{"formula": "Zn3PI3", "sg": "#6", "xc": "PBEsol", "volume [Å³/atom]": 29}
{"formula": "ZrTiSi2", "sg": "Pmc21", "xc": "r²SCAN", "density [g/cm³]": 4.969, "mean distance to the nearest neighbour [Å]": 2.538, "lattice constant a [Å]": 3.717, "lattice constant b [Å]": 5.170, "lattice constant c [Å]": 6.793, "shortest distance from Ti to another atom [Å]": 2.661}
{"formula": "CdPb3Te4", "sg": "Pmm2", "xc": "HSE06", "mean electron effective mass [m_e]": 0.23}
{"formula": "Cd2Zn3SSe4", "sg": "#160", "case": "(11-20)-plane biaxial strain: -1.5%", "xc": "TASK", "calculated smallest direct gap [eV]": 2.295}